Simulation summary

GaIn$_{2}$Pt$_{5}$ (Pbam) by DFT (r2SCAN) → bulk modulus 185 GPa
Al$_{2}$HfTi$_{3}$ (P-3m1), substitutional Ga on the Al site, 1 in every 12 substituted by r2SCAN+rVV10 → substitution energy -0.3 eV
Ag$_{2}$LiS$_{4}$Sb (I-4), neutral vacant S site, 32 atoms per supercell by hybrid DFT (HSE06) → computed widest gap near the Fermi level 1.738 eV, computed gap between filled and empty levels 1.738 eV
CoGeTi (Pnma), substitutional Ga on the Ge site, 1 in every 8 substituted by rev-vdW-DF2 (remark: doubtful: it includes the strain energy of another functional's geometry) → substitution energy 0.6 eV
melilite-type CuO$_{7}$Si$_{2}$Sr$_{2}$, substitutional K on the Sr site, 1 in every 8 substituted by DFT-PBEsol → computed widest gap near the Fermi level 2.533 eV, computed gap between filled and empty levels 0.000 eV
Ru$_{3}$V (P6$_{3}$/mmc) by HISS → density of states within about 0.2 eV of the Fermi level 0.983 states/eV per atom
N$_{4}$Sc$_{5}$ (R-3m), substitutional P on the N site (site 1 of 2), 6.25% P doping by HLE17 → density of states within about 0.4 eV of the Fermi level 0.365 states/eV per atom
(110)-oriented AlPd$_{2}$SbZr$_{2}$ surface (I-42d), 4.4 Å thick film by WC → computed band gap 0.0 eV
BiLa$_{2}$SbZr$_{2}$ (Fmm2) by PET-OMat-S (machine-learned potential) → bulk modulus 66 GPa
Cu$_{5}$Mg (P6/mmm) by DFT-PBEsol → density of states within about 0.4 eV of the Fermi level 0.332 states/eV per atom
Al$_{2}$MoNb (P4mm) by DFT (r2SCAN) → transverse speed of sound in a polycrystal 3.333 km/s, elastic Debye temperature 438.2 K
Al$_{2}$Ga$_{4}$N$_{3}$P$_{3}$ (P2), neutral vacant P site (next to 2 Al and 2 Ga), supercell size: 24 atoms, reference: pure elements by DFT (r2SCAN) → formation energy 1.7 eV
CuPd$_{5}$Sn$_{2}$ (Pbam), neutral vacant Cu site, 32 atoms per supercell by DFT-PBEsol → density of states within about 0.4 eV of the Fermi level 0.330 states/eV per atom
InSn2Se4 (I-42d) by DFT-PBEsol → lattice constant a 9.858 Å, lattice constant c 7.985 Å
GaIn$_{2}$PSb$_{2}$ (I-4m2) by hybrid DFT (HSE06) → computed smallest direct gap 0.346 eV, hole mass (harmonic mean over directions) 0.071 m_e
Hf$_{3}$IrRu$_{2}$ (P4/mmm), neutral vacant Ru site, 24 atoms per supercell by hybrid DFT (HSE06) → density of states within about 0.4 eV of the Fermi level 0.286 states/eV per atom
KCaBrI2 (P21/m), (010) surface, 9.2 Å film by SCAN+rVV10 (remark: doubtful: it includes the strain energy of another functional's geometry) → surface energy 0.3 J/m2
CaGa$_{4}$O$_{7}$ (C2/c), substitutional W on the Ga site (site 2 of 2), 1 in every 8 substituted by hybrid DFT (HSE06) → computed widest gap near the Fermi level 3.180 eV, computed gap between filled and empty levels 1.259 eV, net spin moment of the cell 1 μB, largest spin moment on one atom 0.463 μB
HfNbO4 (P-421m), P substituting for O (next to 2 Hf and 1 Nb), 1 in 16 by AM05 → density of states within about 0.4 eV of the Fermi level 0.390 states/eV per atom
(110)-oriented H$_{6}$OsSr$_{2}$ surface (Fm-3m), 8.0 Å thick film by AM05 → electron affinity 1.4 eV
CuGe$_{4}$Pt$_{3}$Y$_{2}$ (C222), substitutional Ni on the Pt site (4-fold site), 1 in every 9 substituted by hybrid DFT (HSE06) → density of states within about 0.4 eV of the Fermi level 0.329 states/eV per atom
Sb2SeTe2 (P21/m), neutral Sb vacancy (next to 1 Se and 5 Te), 40-atom cell, from the pure elements by optB86b-vdW (remark: doubtful: it includes the strain energy of another functional's geometry) → formation energy 1.4 eV
rhombohedral BiFeO$_{3}$ (R3c), substitutional Be on the Fe site, 1 in every 8 substituted by DFT (r2SCAN) → substitution energy -0.5 eV
CaPtP (P63/mmc), (11-20) surface, 8.0 Å film by hybrid DFT (HSE06) → work function 4.0 eV
Ir$_{3}$MgY$_{3}$Zn$_{2}$ (Amm2) by DFT-PBEsol (remark: without LO-TO splitting) → highest zone-center phonon 290 cm-1
ScInN2 (Pmc21) by HISS → electron effective mass 0.34 m_e
Cu2SiSSe2 (Cmc21), (100) surface, 17.0 Å film by DFT (r2SCAN) → surface energy 0.2 J/m2
CsLa$_{2}$O$_{4}$Rb (P-6m2), substitutional Hf on the La site, 1 in every 8 substituted by r2SCAN+D3(BJ) (remark: doubtful: it includes the strain energy of another functional's geometry) → substitution energy 1.3 eV
AlGa$_{2}$P$_{3}$ (P-4m2), neutral vacant Ga site (site 2 of 3), supercell size: 48 atoms, reference: pure elements by DFT (LDA) (remark: doubtful: it includes the strain energy of another functional's geometry) → formation energy 4.6 eV
Sn4Si4CGe7 (Cm) by AM05 (remark: doubtful: it includes the strain energy of another functional's geometry) → formation energy 0.2 eV/atom
Mn2FeInN (P4/mmm) by DFT (r2SCAN) → density of states within about 0.4 eV of the Fermi level 0.593 states/eV per atom, spin polarisation near the Fermi level -42.98 %, largest spin moment on one atom 3.275 μB
C$_{8}$Ta$_{7}$V (P-1), substitutional B on the C site (site 4 of 4), 1 in every 16 substituted by r2SCAN+SOC (remark: doubtful: it includes the strain energy of another functional's geometry) → substitution energy 0.1 eV